- magnesium fluoride (MgF$_{2}$) [Pa$\bar{3}$]: r²SCAN mean Bader basin volume (Mg) 4.6 Å³, mean Bader basin volume (F) 12.7 Å³
- lanthanum indium tin oxide (La$_{4}$InSnO) [Cmcm]: r²SCAN mean Bader basin volume (La) 26.3 Å³, mean Bader basin volume (In) 44.5 Å³, mean Bader basin volume (Sn) 47.4 Å³, mean Bader basin volume (O) 13.8 Å³